Calculated properties

Task: estimate the r²SCAN result for ReCoB [Pnma].
Answer: Re-5d N(EF) per eV per Re atom 0.89, Co-3d N(EF) per eV per Co atom 0.83 and B-2p N(EF) per eV per B atom 0.086

Q: What does r²SCAN give for Y4RuRh [C2/c]?
A: The Y-4d N(EF) per eV per Y atom is 0.68, the Ru-4d N(EF) per eV per Ru atom is 0.19 and the Rh-4d N(EF) per eV per Rh atom is 0.19.

Task: estimate the r²SCAN result for LaPdAuGe2 [P4/nmm].
Answer: La-5d N(EF) per eV per La atom 0.47, La-4f N(EF) per eV per La atom 0.098, Pd-4d N(EF) per eV per Pd atom 0.21, Au-5d N(EF) per eV per Au atom 0.10, Ge-4s N(EF) per eV per Ge atom 0.058 and Ge-4p N(EF) per eV per Ge atom 0.34

Task: estimate the r2SCAN+rVV10 result for La6Bi2TeSe3 [C2/m].
Answer: Se-4p N(EF) per eV per Se atom 0.044